CdIn2Se2Te2 (Ama2) by MACE-MPA-0 (machine-learned potential) -> transverse speed of sound in a polycrystal 1.528 km/s, elastic Debye temperature 156.4 K
PbSiN₂ (P3m1, No. 156) by PBE+D3(BJ) (remark: doubtful) -> mean electronic relative permittivity 7.772
V₃Al₂N (P4₁32, No. 213), +3% equibiaxial strain in (001) by LAK -> density of states within about 0.4 eV of the Fermi level 0.560 states/eV per atom
ZnGaS₂Cl (P2/m, No. 10), at a pressure of 1.5 GPa by HSE06 -> calculated band gap 1.85 eV
In₂GaAlO₆ (P6̄m2, No. 187) by LDA -> calculated smallest direct gap 2.091 eV
YScGaN₃ (P3m1, No. 156) by SevenNet-l3i5 (machine-learned potential) -> shear modulus (Hill average) 74.59 GPa, Young's modulus (Hill average) 197.5 GPa, elastic constant C11 305.5 GPa, elastic constant C12 145.4 GPa, elastic constant C13 108.9 GPa, elastic constant C33 342.1 GPa
ZnFeO₂ (P4/mmm, No. 123) by r2SCAN -> density of states at the Fermi level 0.599 states/eV per atom, mean Fermi velocity 2.123 10⁵ m/s, spin polarisation near the Fermi level -97.83 %, largest spin moment on one atom 3.498 μB
HfSi₂N₄ (Imma, No. 74) by PET-MAD-S 1.6+D3(BJ) (machine-learned potential) -> formation energy -1.17 eV per atom
Zr₂FeNi₃ (R3̄m, No. 166) by PET-OMat-S (machine-learned potential) -> formation energy -0.36 eV per atom
TaNb2N3 (Cmcm), Cmcm order with 33% unlike pairs by PBE -> density of states within about 0.4 eV of the Fermi level 0.192 states/eV per atom, energy relative to the Amm2 order -0.889 meV/atom
Mo3Se2S4, sheet by PBE -> ionization energy 5.69 eV
CsLaAu₄O₈ (I4̄, No. 82) by MACE-MPA-0+D3(BJ) (machine-learned potential) -> formation energy -1.09 eV per atom
K2Mn2O3 (P21/c), -0.75% biaxial strain in the (100) plane by PBE -> magnetic moment 1.43 μB per atom
ordered AlSe₀.₅S₀.₅ (P3̄m1, No. 164) by MACE-MPA-0+D3(BJ) (machine-learned potential) -> lowest optical phonon at the zone centre (negative if imaginary) 34.13 cm⁻¹
ZnSiN₂ (zinc silicon nitride) (R3̄m, No. 166), -1% equibiaxial strain in (0001) by PBE -> energy relative to the unstrained cell 3.461 meV/atom, mean in-plane stress, positive in tension -6.241 GPa
ordered Sn₀.₅Ge₀.₅S (Pmc2₁, No. 26), cell parameters taken from SnGeSe₂ by MS2 (remark: doubtful) -> hole mass (harmonic mean over directions) 0.771 m_e
Li₃Au₅ (P3m1, No. 156) by PBEsol -> density of states within about 0.2 eV of the Fermi level 0.328 states/eV per atom
ScAlO₃ (scandium aluminate) (R32, No. 155) by LDA (remark: doubtful) -> hole mass (harmonic mean over directions) 1.764 m_e
GaP (gallium(III) phosphide) (R3̄m, No. 166), at a pressure of 8 GPa by HSE06@PBE -> calculated band gap 1.33 eV; vs expt.: GaP (sphalerite, F-43m) at ambient pressure: band gap = 2.24 eV (298 K)
Ga₇PAs₆ (R3, No. 146) by PET-MAD-S 1.6 (machine-learned potential) -> bulk modulus 65 GPa
ordered CaTe₀.₇₅Se₀.₂₅ (Pm3̄m, No. 221) by PBE -> volume 31.3 Å³ per atom
body-centered cubic sodium by LDA -> density of states within about 0.2 eV of the Fermi level 0.432 states/eV per atom, mean Fermi velocity 10.96 10⁵ m/s, shear modulus (Hill average) 3.03 GPa, Young's modulus (Hill average) 8.19 GPa, elastic constant C11 10.20 GPa, elastic constant C12 8.76 GPa; vs expt.: shear modulus = 2.53 GPa, Young's modulus = 6.79 GPa (bcc), C11 = 7.4 GPa (single crystal, 293 K), C12 = 6.25 GPa (single crystal, 298 K)
InAlPAs (P3m1, No. 156), uniaxial [112̄0] strain of +1.5% by PBE -> lowest optical phonon at the zone centre (negative if imaginary) 67.29 cm⁻¹
BaSi₂ (barium disilicide) (P6/mmm, No. 191) by PBE+D3(BJ) -> elastic Debye temperature 258.2 K; vs expt.: BaSi2 (Pnma): Debye temperature = 260 K